With r²SCAN, we obtain for Zn2Ga3 in C2/m a reflectivity at 450 nm of 89 %, a reflectivity at 550 nm of 87 %, a reflectivity at 633 nm of 86 % and a reflectivity at 650 nm of 86 %.

With r²SCAN+U, we obtain for Fr2NaNiF6 in I4/mmm a volume of 17.1 Å³ per atom.

With r²SCAN, we obtain for La2PtSi in P21/m an unscreened plasma frequency of 2.40 eV, a root-mean-square Fermi velocity of 3.43 ×10⁵ m/s, a figure of merit ρ0λ of 31.3 ×10⁻¹⁶ Ω m², a lowest plasma frequency ωp of 2.10 eV, a max. plasma freq. of 2.54 eV and a ρλ product along the best axis of 27.7 ×10⁻¹⁶ Ω m².

Calculations on BaLa(BO3)2 in C2/c with HSE06 yield a max abs(m) in O atomic spheres of 0.14 μ_B.

With r²SCAN, we obtain for Pa8TiS17 in C2/m a Ti-site Vzz of -5.52 ×10²¹ V/m², a titanium electric field gradient (EFG) asymmetry parameter of 0.08, an abs(CQ) for Ti of 33.0 MHz and a position of the highest-frequency peak in the titanium NQR spectrum of 7.06 MHz.

Calculations on Ra2TaMoO6 in Fm-3m with r²SCAN yield a mean Mo spin magnetic moment including the spin polarization it induces of 2.86 μ_B.

Calculations on Ba8Ni2Ag in C2/m with r²SCAN yield an unscreened plasma frequency of 1.77 eV, a root-mean-square Fermi velocity of 2.96 ×10⁵ m/s, a figure of merit ρ0λ of 49.1 ×10⁻¹⁶ Ω m², a lowest plasma frequency ωp of 1.65 eV, a max. plasma freq. of 1.89 eV and a ρλ product along the best axis of 45.1 ×10⁻¹⁶ Ω m².

Calculations on BaSrPt4 in F-43m with r²SCAN yield a wavelength at the reflectance minimum of 420 nm and a reflectivity at the dip of 36 %.

Calculations on MgNi6Ga6 in Immm with r²SCAN yield an avg. Bader vol. (Mg) of 5.8 Å3, an avg. Bader vol. (Ni) of 12.7 Å3 and an avg. Bader vol. (Ga) of 14.6 Å3.

With r²SCAN+rVV10, we obtain for SrLaSbTe in R3m a formation energy of -1.71 eV atom⁻¹.

With r²SCAN, we obtain for Hf5Fe4In in P4/mmm a D(EF) of 0.47 per eV per atom.

Calculations on Hg3Ga2I2 in P2/m with HSE06 yield a calculated band gap of 0.00 eV.